Compound & Case & Theory & Remark & Result \\
\hline
TiN(100) (clean surface) & tricarbonyl(trimethylenemethane)ruthenium adsorbed on a full inhibitor layer of butylsilane (bound by SiH3(nBu) → SiC4H11* + ½ H2; 5.6 per nm²), less one molecule per cell,, in-plane cell area 1.78 nm² & transition-state theory on optB88-vdW//r2SCAN+rVV10 & not checked against measurements; with estimated vibrations & common logarithm of k$_{des}$ in s⁻¹ for the molecularly adsorbed species leaving intact at 150 °C 10.4; common logarithm of k$_{des}$ in s⁻¹ for the molecularly adsorbed species leaving intact at 250 °C 11.7; common logarithm of k$_{des}$ in s⁻¹ for the molecularly adsorbed species leaving intact at 350 °C 12.7 \\
amorphous HfO2 with 6.7 OH per nm², carrying the product of O-H* + MoCp2H2 → O-MoH(C5H5)2* + H2 & H2 adsorbed, 1.19 nm² cell & transition-state theory on HSE06-D3(BJ)//r2SCAN+rVV10 & not checked against measurements; one patch of a glass that a learned potential made; the reference surface relaxed to a lower form & common logarithm of k$_{des}$ in s⁻¹ for the molecularly adsorbed species leaving intact at 150 °C 12.7; common logarithm of k$_{des}$ in s⁻¹ for the molecularly adsorbed species leaving intact at 250 °C 12.8; common logarithm of k$_{des}$ in s⁻¹ for the molecularly adsorbed species leaving intact at 350 °C 12.9; common logarithm of k$_{des}$ in s⁻¹ for the molecularly adsorbed species leaving intact at 450 °C 12.9 \\
bare W(110) & HfCl4 adsorbed on a full inhibitor layer of octylphosphonic acid (bound by OctPO3H2 → PC8H18O3* + ½ H2; 5.4 per nm²), 1.48 nm² cell & transition-state theory on rev-vdW-DF2//r2SCAN+rVV10 & not checked against measurements; with estimated vibrations & common logarithm of k$_{des}$ in s⁻¹ for the molecularly adsorbed species leaving intact at 150 °C 12.6 \\
bare Cu(111) & HfCl4 adsorbed on a full inhibitor layer of butanoic acid (bound by nPrCOOH → C4H7O2* + ½ H2; 6.1 per nm²), 1.48 nm² cell & transition-state theory on optB88-vdW//r2SCAN+rVV10 & not checked against measurements; with estimated vibrations & common logarithm of k$_{des}$ in s⁻¹ for the molecularly adsorbed species leaving intact at 150 °C 11.8; common logarithm of k$_{des}$ in s⁻¹ for the molecularly adsorbed species leaving intact at 250 °C 12.7 \\
a-SiO$_2$ with a surface OH coverage of 4.1 per nm² & triisobutylaluminium adsorbed on a full inhibitor layer of (dimethylamino)trimethylsilane (bound by SiMe3(NMe2) + H* → SiC3H9* + C2H7N; 2.8 per nm²), in-plane cell area 1.45 nm² & transition-state theory on optB88-vdW//r2SCAN+rVV10 & not checked against measurements; one patch of a glass that a learned potential made; the slab has a lower form; with estimated vibrations & common logarithm of k$_{des}$ in s⁻¹ for the molecularly adsorbed species leaving intact at 150 °C 8.8; common logarithm of k$_{des}$ in s⁻¹ for the molecularly adsorbed species leaving intact at 250 °C 10.8; common logarithm of k$_{des}$ in s⁻¹ for the molecularly adsorbed species leaving intact at 350 °C 12.2 \\
bare Ru(0001) surface & tricarbonyl(trimethylenemethane)ruthenium adsorbed on a full inhibitor layer of octylphosphonic acid (bound by OctPO3H2 → PC8H18O3* + ½ H2; 5.7 per nm²), less one molecule per cell,, in-plane cell area 1.57 nm² & transition-state theory on rev-vdW-DF2//r2SCAN+rVV10 & not checked against measurements; the reference layer relaxed to a lower form; with estimated vibrations & common logarithm of k$_{des}$ in s⁻¹ for the molecularly adsorbed species leaving intact at 150 °C 12.3 \\
amorphous Ta2O5 with 4.7 OH per nm², carrying the product of Ru(PhEt)(Et-chd) → RuC8H12* + C8H10* (and then C8H10 leaves to the gas) & H2 adsorbed, in-plane cell area 1.27 nm² & transition-state theory on HSE06-D3(BJ)//r2SCAN+rVV10 & not checked against measurements; includes a rearrangement of the surface; one patch of a glass that a learned potential made; the precursor's own reaction is doubtful; the slab has a lower form & common logarithm of k$_{des}$ in s⁻¹ for the molecularly adsorbed species leaving intact at 150 °C 12.7 \\